Computed values

| formula | space group | system | functional | remark | result | measured |
|---|---|---|---|---|---|---|
| C₁₄H₁₂N₂O₄ | No. 2 | at p = 3 GPa | HSE06+D3(BJ) | doubtful | hole mass (harmonic mean over directions) 4.064 m_e | - |
| HgGa4As4S | R3m | - | PBEsol+D3 | doubtful: the gap is so narrow that the bands may be inverted | hole mass (harmonic mean over directions) 0.058 m_e | - |
| Li₁₀SiP₂Se₁₂ | No. 105 | uniaxial ε_[100] = +1%, ε⊥ = 0 | DFT (PBEsol) | doubtful | hole mass (harmonic mean over directions) 1.747 m_e | - |
| Zn₂Si₂P₃Sb | No. 5 | in the unit cell of Zn₂Si₂As₃Sb | DFT (PBEsol) | - | hole mass (harmonic mean over directions) 0.177 m_e; shear modulus (Hill average) 42.48 GPa; Young's modulus (Hill average) 99.04 GPa; Poisson's ratio (Hill average) 0.166; longitudinal speed of sound in a polycrystal 5.377 km/s | - |
| NaBrI6 | R-3m | - | r2SCAN meta-GGA | - | hole mass (harmonic mean over directions) 1.781 m_e | - |
| B3 BeTe | - | uniaxial strain ε = +1.2% along [110] | DFT (PBEsol) | - | hole mass (harmonic mean over directions) 0.281 m_e; energy relative to the unstrained cell 0.914 meV/atom; uniaxial stress, positive in tension 1.222 GPa | - |
| Pb4SSe2Te | C2/m | -0.75% biaxial strain in the (001) plane | r2SCAN meta-GGA | - | hole mass (harmonic mean over directions) 0.139 m_e; energy relative to the unstrained cell 1.049 meV/atom; mean in-plane stress, positive in tension -0.726 GPa | - |
| CsAuBr2 | P4/nmm | - | WC | - | hole mass (harmonic mean over directions) 1.114 m_e | - |
| TlYbF3 | Pm-3m | - | r²SCAN+rVV10 | 4f levels left out | hole mass (harmonic mean over directions) 1.116 m_e | - |
| Pb₃Be₃S₂Se₄ | No. 8 | uniaxial strain ε = -0.75% along [010] | TASK | - | hole mass (harmonic mean over directions) 0.721 m_e | - |
| 1T-SnSe2 | P-3m1 | -0.75% biaxial strain in the (10-10) plane | rev-vdW-DF2 | doubtful: the gap is so narrow that the bands may be inverted | hole mass (harmonic mean over directions) 0.551 m_e | - |
| C₈H₉FN₂O₃ | No. 2 | - | HSE03+SOC | doubtful | hole mass (harmonic mean over directions) 2.689 m_e | - |
| A-La₂O₃ | - | [0001]–[11̄00] shear strain: +2.4% | DFT (PBEsol) | doubtful | hole mass (harmonic mean over directions) 1.516 m_e | - |
| C₁₂H₈O₂S | No. 15 | - | r²SCAN+D3(BJ) | - | hole mass (harmonic mean over directions) 2.894 m_e | - |
| scheelite-type ZrGeO₄ | - | - | mBJ | doubtful | hole mass (harmonic mean over directions) 1.748 m_e | - |
| YSc2GaN4 | P1 | P1 order with 54% unlike pairs | r2SCAN meta-GGA | - | hole mass (harmonic mean over directions) 0.523 m_e; energy relative to the Cm order with 54% unlike pairs 18.60 meV/atom | - |
| SiO2 | Cc | -0.75% biaxial strain in the (001) plane | SCAN+rVV10 | doubtful | hole mass (harmonic mean over directions) 2.378 m_e | - |
| C₄H₈N₃O₄As | No. 1 | at p = 0.5 GPa | HSE06+D3(BJ) | doubtful | hole mass (harmonic mean over directions) 5.051 m_e | - |
| Cd₃Mg₂Te₅ (cadmium magnesium telluride) | No. 160 | +0.8% biaxial strain parallel to (0001) | DFT (PBEsol) | - | hole mass (harmonic mean over directions) 0.249 m_e; energy relative to the unstrained cell 0.811 meV/atom; mean in-plane stress, positive in tension 0.539 GPa | - |
| CsTaBr₆ (cesium tantalum bromide) | No. 12 | - | r2SCAN meta-GGA | doubtful | hole mass (harmonic mean over directions) 1.760 m_e | - |
| CaO (calcium oxide) | - | - | DFT (PBEsol) | - | hole mass (harmonic mean over directions) 0.816 m_e | - |
| Hf₂Zr₂S₇Se | No. 156 | uniaxial strain ε = +1% along [0001] | mTASK | - | hole mass (harmonic mean over directions) 0.369 m_e | - |
| SbN9 | R-3 | - | DFT-LDA | - | hole mass (harmonic mean over directions) 1.682 m_e | - |
| CuAgC4N6 | Amm2 | +1% biaxial strain in the (001) plane | DFT (PBEsol) | doubtful | hole mass (harmonic mean over directions) 3.284 m_e | - |
| LiSr2CuO4 | P4/mmm | - | DFT (PBEsol) | - | hole mass (harmonic mean over directions) 0.979 m_e; shear modulus (Hill average) 57.19 GPa; Young's modulus (Hill average) 144.6 GPa; elastic constant C11 245.1 GPa; elastic constant C12 44.45 GPa; elastic constant C13 41.18 GPa | - |
| PbHg₂ZnTe₄ (lead mercury zinc telluride) | No. 160 | - | mBEEF | doubtful: the gap is so narrow that the bands may be inverted | hole mass (harmonic mean over directions) 0.182 m_e | - |
| C₄H₉PO₄S | No. 7 | - | rVV10 | - | hole mass (harmonic mean over directions) 1.773 m_e | - |
| KN₃ (potassium nitride) | No. 166 | - | rSCAN | - | hole mass (harmonic mean over directions) 2.249 m_e | - |
| AsCl5 | C2/m | at 1 GPa | rev-vdW-DF2 | doubtful | hole mass (harmonic mean over directions) 1.615 m_e | - |
| COTe | No. 160 | uniaxial ε_[112̄0] = +2%, ε⊥ = 0 | HSE06+D3 | doubtful | hole mass (harmonic mean over directions) 1.825 m_e | - |
| kyanite (Al₂SiO₅) | - | uniaxial strain ε = -1.6% along [100] | DFT (PBEsol) | - | hole mass (harmonic mean over directions) 2.491 m_e; energy relative to the unstrained cell 2.630 meV/atom; uniaxial stress, positive in tension -5.421 GPa | - |
| rhombohedral Se | No. 148 | at p = 1.5 GPa | HSE06+D3 | doubtful | hole mass (harmonic mean over directions) 1.530 m_e | Se (trigonal, P3121) at ambient pressure: hole mass = 1.4 m_e (density-of-states) |